Simulation summary

r2SCAN run on ZnYTlS3 (Cmcm, #63) finished: net magnetic moment μ = 0.0 μB/atom
r2SCAN run on AlHf2 (P6_3/mmc, #194), (11-20)-oriented surface finished: E_surf = 1.9 J m-2
r2SCAN run on MnCaSi (P4/nmm, #129), (001)-oriented surface finished: Ead (intact NH3, r2SCAN) = -0.70 eV
the study of adsorption in BEEF-vdW (on RPBE's structures) run on Ag2Os2Hf3 (I4/mmm, #139), (001)-oriented surface, slab: large finished: σ(E_ads) of CO from the BEEF-vdW ensemble = 0.15 eV
r2SCAN run on VRe2 (I4/mmm), (001) surface finished: workfunction = 3.2 eV
HSE06 run on Ta2O5 (Immm) finished: E_f = -2.9 eV per atom [lab value: Ta2O5 (phase not stated): formation enthalpy = -2100 kJ/mol, or -3.1 eV/atom (298 K)]
r2SCAN+rVV10 run on TcAs2 (Im-3m, #229) finished: bulk modulus = 162 GPa
OFR2 run on PtRhSb2 (P-6m2, #187) finished: calculated density = 11.41 g/cm³, DOS at the Fermi level = 0.45 per eV per atom
r2SCAN run on Al2Zn (P-3m1, #164) finished: E_f = 0.0 eV per atom
r2SCAN+U run on Ca7BeMn8Te8O48 (P3), (01-11) surface finished: E_surf = 1.1 J m-2
HSEsol run on Nb7Ba8K8AsS32 (Pm, #6) finished: net magnetic moment μ = 0.0 μB/atom
HSE06+D3 run on Al5Cd4CsTe12 (P1, #1) finished: net magnetic moment μ = 0.0 μB/atom